According to CCSD(T)//ωB97X-D3(BJ), gaseous Y(EtCp) (name: (ethylcyclopentadienyl)yttrium) (remark: not checked against measurements; a ground state's spin is unsure) has a vertical IP of 5.63 eV, an adiabatic ionization potential with rearrangement of the cation of 5.50 eV, a vertical EA of 0.31 eV and an adiabatic electron affinity (AEA) of 0.38 eV.
According to binary-encounter-Bethe (BEB) theory on Hartree-Fock orbitals with an ωB97M-V threshold, gaseous AlCl2(NHMe) (name: dichloro(methylamido)aluminium) (remark: this method missed its lab check) has a maximum total electron-impact ionization cross section of 13.6 Å².
According to ωB97M-V//r2SCAN+rVV10, the reaction Hf* + N2H4(g) → Hf(N2H4)* at a top Hf atom (originally bonded to 6 F; already out on the surface, 6.3 Å from its lattice site) on fluorinated monoclinic HfO2(-111), with 18.3 F per nm² (in a rebuilt form of the surface, 1.31 nm² cell) (remark: not checked against measurements; the surface has many rebuilt forms, and lower ones may exist; the surface is metastable, as it has a lower form) has a reaction energy for uptake of the ligand of -1.60 eV.
According to r2SCAN+rVV10, a C atom (bonded to 3 H and Si; one of 3 alike) of intact adsorbed SiMe3Cl on bare 4H-SiC(112̄0) (adsorption density 0.93 nm⁻²) (remark: at best metastable, as a reacted form is lower) has a d(C–H) of 1.09 Å, a d(C–Si) of 1.85 Å and a vertical distance above the highest heavy atom of the adsorbate-free surface of 3.5 Å.
At the r2SCAN with semicore states level, an O atom (bonded to 2 Ga and 1 Zn at 1.85 to 1.94 Å) in amorphous Ga-Zn oxide (Ga:Zn = 5:1) (defect-free, quenched sample 5) (remark: such values missed their lab check; a learned potential made the glass) shows a C_Q (e²qQ/h) of ¹⁷O of 6.70 MHz.
According to r2SCAN+rVV10 with HSE06 band edges, a K interstitial defect (Kᵢ) in α-bismuth telluride (atoms exchanged with reservoirs of the pure elements) (remark: a lower state may be missing; not converged with the cell's size; not checked against measurements) has a defect formation energy with EF halfway between the VBM and CBM of -0.85 eV and a stable charge state q at midgap EF of 1 e.
According to PBEsol ΔSCF on r2SCAN+rVV10 geometries, an N atom (in C6H18N3Ti; bonded to 2 C and Ti; one of 3 alike) of the adsorbed product of the step O-H* + Ti(NMe2)4 → O-Ti(NMe2)3* + HNMe2 on AlN (101̄0) face with all top aluminum sites singly occupied by OH and all top nitrogen sites singly occupied by hydrogen (adsorption density 1.08 nm⁻²) (remark: not checked against measurements; the surface is metastable, as it has a lower form; the product may have lower forms) has a N 1s binding energy shift relative to N bonded to 2 C and Ti in gas-phase TDMAT of -0.06 eV.
According to PBEsol on r2SCAN geometries, vacancy-assisted Co migration in nickel disilicide (NiSi₂) (Fm3̄m, #225) (Ni-site species + V_Ni pair, chemical-potential range cut off by elemental precipitation or spontaneous vacancies, stability against other compounds not imposed) (remark: the same calculation in r2SCAN missed its lab check; an upper bound; diffusion in real samples may be far faster) has a diffusion activation energy at the equilibrium vacancy concentration under Ni-rich conditions of 6.21 eV and a diffusion activation energy at the equilibrium vacancy concentration under Si-rich conditions of 4.85 eV.
According to PBEsol ΔSCF on r2SCAN+rVV10 geometries, a C atom (in C9H17N2Zr; bonded to 3 H and N; one of 4 alike) of the adsorbed product of the step O-H* + ZrCp(NMe2)3 → O-Zr(C5H5)(NMe2)2* + HNMe2 on a-Ta₂O₅ (4.7 OH/nm²) (adsorption density 0.79 nm⁻²) (remark: its lab check passed, but had no case like this; one small patch, and a learned potential made the glass; the surface is metastable, as it has a lower form; the product may have lower forms) has a C 1s BE (vs. E_vac of the adsorbate-free surface, one-point calibration to experiment) of 290.57 eV.
At the rev-vdW-DF2 level, H loss from adsorbed CH₃CH₂OH to give CH₃CHOH* and H* on Ir(111) after preadsorption of 1.9 C5H5 per nm² (cell cross-section 1.61 nm^2) (remark: this method missed its lab check on clean surfaces' barriers; the layer has a lower arrangement that the search missed; it binds differently on the clean surface; the clean surface's cell may differ in width) shows a ΔEa,app (covered − clean), with gas-phase reference states of 0.14 eV.
At the rev-vdW-DF2 level, the reaction Hf(N(CH3)2)(NH3)(Cp)* → Hf(NH3)(Cp)* + N(CH3)2* on Hf/N-terminated HfN(100) (remark: this method missed its lab check) shows an intrinsic activation energy of the surface step, from the adsorbed reactant of 1.08 eV.
According to LAK on r2SCAN geometries, the P63mc phase of AlN incorporating 3.0×10²¹ Te atoms per cm³ in place of 6.25% of its N atoms (neutral dopants arranged periodically, fixed undoped r2SCAN cell, without spin-orbit interaction) (remark: not checked against measurements; the structure may be peculiar to so small a cell) has a mean energy of the minority-spin Te p level in the valence band (above the valence band edge) of -0.070 eV, a bottom of the minority-spin Te p level in the valence band (above the valence band edge) of -0.74 eV, a top of the minority-spin Te p level in the valence band (above the valence band edge) of 0.26 eV, a filling of the minority-spin Te p level in the valence band of 100 % and a share on Te of the minority-spin Te p level in the valence band of 41 %.
At the ωB97M-V//r2SCAN+rVV10 level, MoO₂Cl₂ on (2×2)-reconstructed GaAs(100) with one H per surface As dimer (adsorbed without dissociation, 0.78/nm²) (remark: not checked against measurements) shows an adsorption energy (negative if bound) of -0.88 eV.
At the level of a mean-field microkinetic model on RPBE//rev-vdW-DF2 (worse than guessing on published processes), thermal ALD of Rh on Rh(100) using CpRh(butadiene) followed by O₃ (doses: 10 Pa for 2 s then 100 Pa for 10 s, with 5 s purges) (remark: this model missed its lab check; the precursor already loosens a ligand as it lands; the model has no sink for the precursor's carbon, so any that stays limits growth; saturation is unsure, as dense layers rebuild the surface; etching; that may be false, as this functional puts deposition too far uphill; the outcome rests on a by-product's vapour pressure, which is very unsure; etching may be this functional's error) shows a net GPC (Rh, 400 °C) of -1.5 atoms/nm².
At the HSE level, migration of the Mn interstitial in alpha-aluminum oxide (path: the lowest for long-range travel within one plane, charge +1) (remark: a change of spin could lower the barrier; a rival form or path lies close; the supercell may bias an open shell's anisotropy; not checked against measurements) shows a lowest eigenvalue of the saddle-point elastic dipole tensor relative to the orientation-averaged ground state (positive for lattice expansion) of 5.9 eV, an intermediate principal component of the activation elastic dipole, saddle point minus orientation-averaged ground state (positive if it expands the crystal) of 16.1 eV and a largest principal value of the saddle-point elastic dipole tensor relative to the orientationally averaged ground-state dipole tensor (positive for lattice expansion) of 21.6 eV.
At the HSE06 on r2SCAN+rVV10 geometries level, Ce:Hf₀.₅Zr₀.₅O₂ in the antipolar Pbca phase, 12.5 cation% Ce (0% biaxial strain relative to the polar phase's (001) plane, lowest-energy orientation for this phase, one Hf₁₄Zr₁₄Ce₄O₆₄ SQS cell) (remark: not checked against measurements) shows a calculated band gap Eg (counting any defect levels) of 3.99 eV.
According to RPBE, substitutional P on the Ru site at the Σ5(210)[001] symmetric tilt grain boundary of CsCl-type RuAl (solute concentration per unit boundary area: 0.84 nm⁻²) (remark: not checked against measurements) has a segregation energy at the most favourable site relative to the corresponding bulk RuAl site, negative if bound of -2.43 eV.
At the GGA-PBEsol level, Hf₀.₅Zr₀.₅O₂:Zn (Pca2₁, 3.12% cation-site substitution, 1.56% of O sites vacant for charge balance) ((001) film with εxx = εyy = +2% in the film plane, one Zr₁₆Hf₁₅ZnO₆₃ SQS supercell, all polar units switched together via the tetragonal phase) (remark: not checked against measurements; the tetragonal structure is no minimum here, so the path may pass by others) shows a reaction energy of polarization switching, E_final − E_initial, without dopant rearrangement of 8.3 meV per formula unit and a switched charge density along c divided by two (Ps) of 42.9 μC/cm2.
According to LAK on r2SCAN geometries, an O atom (bonded to 1 In and 3 Zn; 2.75 Å from the defect) at interstitial H (charge -1; as H on metal; nearest metals Zn at 1.7 Å, In at 1.9 Å, In at 2.8 Å, Zn at 2.8 Å and Zn at 2.9 Å) in a-InZnO (In:Zn = 1:5) (remark: such values missed their lab check; a learned potential made the glass; usually not the lowest form at this charge) has a C_Q (e²qQ/h) of ¹⁷O of -2.89 MHz.
According to TASK on r2SCAN geometries, AlSb (F-43m) with Cd on 1.56% of the Al sites (2.7×10²⁰ cm⁻³) (periodic array of neutral dopants, at the undoped r2SCAN+rVV10 lattice, no spin-orbit coupling) (remark: not checked against measurements) has a Fermi level position below the valence band maximum of 0.107 eV and an E_CBM − EF of 2.126 eV.
At the PBE0-D3(BJ) on r2SCAN+rVV10 geometries level, the reaction Si-C + H2S → Si-SH + H-C of one molecule with one Si-C bond in organosilicate glass (SiCOH) with 25% of its bridges as Si-CH₂-Si (Si₃₂C₁₆O₄₈H₃₂ model) (site selected for a low-lying product state, Si–C distance 1.9 Å, first shell of 1 O and 3 C for the attacked Si, 2 H and 2 Si for the leaving C, Si–C–neighbor angles 108°, 109°, 117°) (remark: not checked against measurements; the glass is a bond-switching model) shows an energy of the unreacted molecule adjacent to the bond vs. the isolated molecule and guest-free glass of -0.18 eV.
According to binary-encounter-Bethe (BEB) theory on G0W0 levels//ωB97X-D3(BJ), gaseous NiFCl (name: chlorofluoronickel) (remark: not checked against measurements) has an electron-impact ionization rate constant (Maxwellian EEDF, Te = 2 eV) of 7e-17 m³/s, an electron-impact ionization rate constant (Maxwellian EEDF, Te = 3 eV) of 8e-16 m³/s, an electron-impact ionization rate constant (Maxwellian EEDF, Te = 5 eV) of 6.6e-15 m³/s and an electron-impact ionization rate constant (Maxwellian EEDF, Te = 10 eV) of 4e-14 m³/s.
According to r2SCAN+rVV10, polar orthorhombic (Pca21) Hf0.5Zr0.5O2 with Sr on 6.25% of the cation sites and compensating vacancies on 3.12% of the O sites ((111) film at +2% biaxial strain, one quasi-random Hf15Zr15Sr2O62 cell) has a d_mean(Zr), bond length of 2.143 Å.
At the r2SCAN+rVV10//rev-vdW-DF2 level, SiBrCH₃ surface species on a Mo₅Si₃(110) slab with silicon termination (remark: the same calculation in rev-vdW-DF2 missed its lab check) shows a ΔEf [CH₄(g)/SiH₄(g)/HBr(g)/H₂(g) reference] of -1.74 eV.
According to HISS, a single F-for-O substitution in an amorphous oxide with cation composition In:Ga:Zn = 3:1:1 (In–O bond distances of 2.06, 2.06 and 2.17 Å at this oxygen site before the defect is introduced) (remark: a learned potential made the glass; not checked against measurements; one site in one model; it settled at another place or with other bonds; includes a lasting rearrangement of the glass) has a Fermi level, counted upwards from the conduction band minimum, at which the ion takes two electrons and parts into a neutral O vacancy and a distant ion (charge +1) of 0.25 eV.
At the r2SCAN+rVV10 level, initially bare hexagonal La2O3(0001), after replacing 3.3 O per nm² by 2 Cl each (1.20 nm² cell) (remark: a rebuilt layer, which a real surface needn't reach) shows a valence band maximum of the slab's upper half relative to vacuum of -7.46 eV and a conduction band minimum of the slab's upper half relative to vacuum of -3.72 eV.
According to transition-state theory on rev-vdW-DF2//r2SCAN+rVV10, the reaction PH3(g) → PH2* + H* (dissociative adsorption; PH2 goes to the In atom and H to the As atom) at two bonded surface atoms (bare In and bare As) on clean (110) face of InAs (periodic surface cell, 1.57 nm²) (remark: r2SCAN+rVV10 missed its lab check on barriers) has a decadic logarithm of the rate per available site in 1/s, from the gas phase over the barrier, at 1 Torr and 400 °C of -3.2, a decadic logarithm of the rate per available site in 1/s, from the gas phase over the barrier, at 1 Torr and 550 °C of -2.0, a decadic logarithm of the rate per available site in 1/s, from the gas phase over the barrier, at 1 Torr and 700 °C of -1.2, a log10 k (s⁻¹) for barrier crossing from the adsorbed state, 400 °C of 2.8, a log10 k (s⁻¹) for barrier crossing from the adsorbed state, 550 °C of 4.5 and a log10 k (s⁻¹) for barrier crossing from the adsorbed state, 700 °C of 5.7.
At the r²SCAN level, an In atom (bonded to 6 O; 2.94 Å from the defect) at an O vacancy with one H 4.2 Å away (charge -1; as H on metal; the missing O was bonded to 2 In and 2 Ga; the metals nearest to the vacant site are In at 1.6 Å, Zn at 1.8 Å, Ga at 1.9 Å, Ga at 3.1 Å and Ga at 3.6 Å) in a-InGaZnO (In:Ga:Zn = 2:3:1) (remark: not checked against measurements; a learned potential made the glass; it may ionize in a larger cell; metals trap two of the electrons, and in HSE06 such forms are almost never as stable as charge +1; without the cell's charged background, about 0.2 eV higher per unit of positive charge; with the core hole its sign may differ) shows an In 1s binding energy shift in the initial-state approximation, relative to the In mean in the pristine film of -0.03 eV and a ΔEB(In 1s, initial state) with respect to the same site in the defect-free cell of 0.04 eV.
At the ωB97X-D3(BJ) level, the post-reactive complex for Pt(CH₂CHCH₂)₂ + GeH₄ → PtH(CH₂CHCH₂) + GeH₃CH₂CHCH₂ (ligand exchange, gas phase) (singlet state) shows a Pt–C distance (bond broken in the reaction) of 2.14 Å, a Pt–C Mayer BO (bond cleaved in the reaction) of 1.21, a Ge–H distance (bond broken in the reaction) of 3.56 Å, a Ge–H Mayer BO (bond cleaved in the reaction) of 0.00, a Pt–H separation for the bond created by the reaction of 1.60 Å and a Mayer bond order of the new Pt–H bond made by the reaction of 0.86.
At the rev-vdW-DF2 level, the band of the O-H stretch of weakly hydrogen-bonded OH bonded to Si (the 2nd highest in wavenumber of 3 such; one mode per cell) at the reacting site after the step Hf-O-H* + ZrCl4 → Hf-O-ZrCl3* + HCl (earlier: HfCl4 binds at O-H and loses Cl as HCl, then H2O replaces the grafted group's Cl with OH, releasing HCl (three times)) on α-cristobalite SiO₂(101) surface with 4.9 single silanol groups per nm² (supercell cross-section 1.6 nm²) (remark: not checked against measurements; the product may have lower forms) shows an IR intensity per cell with the field normal to the surface of 180 km/mol.
At the PBEsol with spin-orbit coupling level, NbOI₂-structured monolayer TiOCl₂ (energy-minimized from a polar starting model) (remark: not checked against measurements) shows a VBM relative to the vacuum level above, at 0.50 of the Γ–X line measured from Γ of -7.593 eV and a CBM at Γ vs. vacuum (top surface) of -5.614 eV.
According to HSE06//r2SCAN+rVV10, bare ZrO₂(001) (monoclinic, rearranged, 0.9 O replaced per nm², 2 Cl added per O removed) (1.07 nm^2 surface supercell) has a shift of the vacuum level from the unmodified surface, relative to the potential deep in the slab of 0.31 eV.